## AlMn (Pm3̄m)
RPBE results
electronic density of states near the Fermi level (within about 0.2 eV): 0.980 states/eV per atom
Fermi-surface average of v_F: 2.612 10⁵ m/s
spin polarisation in the vicinity of the Fermi level: -80.25 %
largest atomic spin magnetic moment: 1.914 μ_B
measured: AlMn (τ, P4/mmm): ordered moment 1.94 μB (for Mn)